[r2SCAN ΔSCF on r2SCAN+rVV10 geometries] adsorbate-free Co(0001), Cl atom (in Cl3Mo; bonded to Mo, and to Co of the surface; one of 2 alike) of the adsorbed product of the step MoCl4* → MoCl3* + Cl* (earlier: MoCl5 dissociates at its bond to Cl), surface coverage 1.19 nm⁻² (remark: not checked against measurements; the product may have lower forms): Cl 2p3/2 binding energy plus the adsorbate-free surface's work function minus the 2p3/2 binding energy of Cl bonded to H in gaseous HCl = -3.93 eV, ΔBE_initial(Cl 2p3/2) vs. Cl bonded to H in HCl(g), with Φ of the adsorbate-free surface added = 0.42 eV, core-hole screening part of the Cl 2p3/2 CLS relative to Cl bonded to H in an isolated HCl molecule, with the pre-adsorption surface work function added to the binding energy = -4.35 eV
[r2SCAN with HSE06 band edges] monoclinic gallia, Li incorporated on the Ga sublattice, Wyckoff letter i, multiplicity 4, bonded to 4 O, mean bond length 1.85 Å (remark: a lower state may be missing; a further charge may be stable): lowest stable charge state = -2 e
[ωB97M-V//ωB97X-D3(BJ)] gas-phase dissociation RuCp(SiH3)(CO)⁺ → RuCp(SiH3)⁺ (rearranged) + CO (remark: not checked against measurements): energy of dissociation at 0 K = 1.88 eV
[DFT-LDA] Y-doped polar orthorhombic (Pca2_1) Hf0.5Zr0.5O2 with Y on 6.25% of cation sites, compensating vacancies on 1.56% and uncompensated vacancies on 1.56% of the O sites, unstressed, disorder represented by a single Hf15Zr15Y2O62 quasirandom cell (remark: not checked against measurements): bulk modulus (Voigt–Reuss–Hill average) = 220 GPa, shear modulus (Voigt–Reuss–Hill average) = 103 GPa
[r2SCAN+rVV10//rev-vdW-DF2] elementary step SiH2N(CH3)2* → SiHN(CH3)2* + H* on Si-terminated MoSi2(10-11) (hexagonal phase) (remark: not checked against measurements; the surface itself rearranges): reaction energy with each species adsorbed separately = -0.56 eV
[r2SCAN+rVV10] hydrogenated amorphous silicon carbonitride (SiCN:H) with 39% H (modelled as Si36N22C28H54), reaction Si-N + HBr → Si-Br + H-N of one molecule with one Si-N bond, at one 1.77 Å bond picked as typical, with the attacked Si bonded to 1 N and 3 C, and the leaving N to 3 Si at angles of 113° and 119° to the bond (remark: barely checked against measurements; the glass is a bond-switching model; probably about 0.2 eV too low, to judge by coupled cluster on molecules; the highest of 2 saddles; the molecule is no longer intact at the start): ΔE‡ relative to the molecule's lowest minimum beside the bond = 1.52 eV
[RPBE//r2SCAN+rVV10] OH-terminated a-SiO2 (rearranged) after substitution of Cl for 1.4 OH per nm², reaction OH(surface) + HCl(g) → Cl(surface) + H2O(g), 1.45 nm² supercell (remark: not checked against measurements; one patch of a glass that a learned potential made): avg. reaction energy, zero to current coverage = 0.12 eV, coverage-averaged reaction energy, 0.7 nm⁻² → this coverage = 0.11 eV
[r2SCAN+rVV10] a free-standing (110) film of 8 cation layers cut from monoclinic (P21/c) ZrO2, in-plane lattice relaxed, with areas as cut, bare (remark: the same calculation in HSE06 missed its lab check; the k-mesh can miss a band edge): IP (bulk VBM, average of both sides) = 6.16 eV
[optB88-vdW//r2SCAN+rVV10] a-HfO2 (6.7 OH/nm²), full inhibitor layer of pivalic acid (bound by tBuCOOH + OH* → C5H9O2* + H2O), 1.19 nm² surface unit cell, packing density 3.3 molecules/nm² (remark: r2SCAN+rVV10 missed its lab check on layers' densities and losses; one patch of a glass that a learned potential made): mean energy of reaction per molecule = -0.84 eV, adsorption reaction energy of the weakest-bound molecule in the layer (negative = exothermic) = -0.82 eV
[scalar-relativistic MP2] an isolated pair of neutral Na and P atoms, lowest electronic state found, head-on collision, by centre-of-mass energy (remark: not checked against measurements): turning-point distance for a collision energy of 1 eV = 1.964 Å, turning-point distance for a collision energy of 3 eV = 1.767 Å, turning-point distance for a collision energy of 10 eV = 1.415 Å, turning-point distance for a collision energy of 30 eV = 1.077 Å, turning-point distance for a collision energy of 100 eV = 0.794 Å, turning-point distance for a collision energy of 300 eV = 0.586 Å
[r2SCAN + Landauer transport] Ti at the (11-21)[1-100] symmetric tilt grain boundary in hcp Ru, substituting for Ru, 1.19 solute atoms per nm² (remark: this method missed its lab check on pure metals' clean boundaries; may not be converged): solute-induced increase in specific grain boundary resistance = 0.062 fΩ m², area-normalized resistance = 0.458 fΩ m², mean electron reflectance = 41.8 %, ballistic Landauer conductance per unit area = 0.9116 ×10¹⁵ S/m²
[r2SCAN + Boltzmann transport with a constant mean free path] V-phase Sc2AlSi2, cell and coordinates from the r²SCAN meta-GGA (remark: not checked against measurements): Δρ⊥/ρ0 (orbital, averaged over three axes, Bλ = 100 T·nm) = 1.7 %, Δρ⊥/ρ0 (orbital, averaged over three axes, Bλ = 1000 T·nm) = 29 %, longitudinal orbital MR (three-axis average, field × mean free path = 100 T nm) = 0.95 %, longitudinal orbital MR (three-axis average, field × mean free path = 1000 T nm) = 19 %